Simulation summary

According to r²SCAN+rVV10, an unsupported 5-cation-layer Hf0.5Zr0.5O2 (-111) slab cleaved from the monoclinic P21/c phase (Hf and Zr in alternate planes, at -3% biaxial strain, bare) (remark: not checked against measurements) has a bulk stress σxx at the same strain (x along the 6.52 Å in-plane cell edge, tension positive) of -13.83 GPa, an in-plane normal stress of the equally strained bulk transverse to the 6.52 Å lattice vector (positive in tension) of -15.81 GPa, an absolute value of the bulk shear stress τxy at the film's strain (x along the 6.52 Å lattice vector, z along the film normal) of 1.90 GPa, a surface stress along the 6.52 Å cell edge (tensile positive) of 3.80 N/m, a surface stress component perpendicular to the 6.52 Å axis (positive in tension) of 2.93 N/m and a surface shear stress magnitude along the 6.52 Å cell vector of 0.05 N/m.